Computed values

formula  symmetry  system  functional  remark  result
SnHfScN  P-6m2, no. 187  -  GGA-PBEsol  -  DOS near E_F (about ±0.2 eV) 0.346 states/eV per atom; Voigt–Reuss–Hill shear modulus 88.12 GPa; Hill-averaged Young's modulus 218.3 GPa; elastic stiffness constant C11 251.1 GPa; elastic stiffness constant C12 71.45 GPa; elastic stiffness constant C13 89.16 GPa
MoFe2ScN  P4/mmm  -  r2SCAN+rVV10  not the ground state  magnetization M 0.85 μB/atom
TiBe5  P6/mmm, no. 191  -  SevenNet-l3i5 (machine-learned potential)  -  volume 9.3 A^3/atom
Zn2AgLa  F-43m, no. 216  -  PBEsol+SOC  -  volume 20.3 A^3/atom
In3VO4  Imm2  -  DFT-LDA  -  theoretical VBM–CBM gap 0.83 eV
tetragonal TiPbO3  -  +2.4% shear strain between [100] and [001]  GLLB-SC  -  theoretical VBM–CBM gap 3.20 eV
RuHf2  P-3m1, no. 164  -  GGA-PBEsol  without LO-TO splitting  highest optical phonon frequency at Γ 174 1/cm
AuNi2Lu3  P4/mmm, no. 123  -  GGA-PBEsol  -  lowest ω_opt(Γ) (< 0 if imaginary) 49.37 1/cm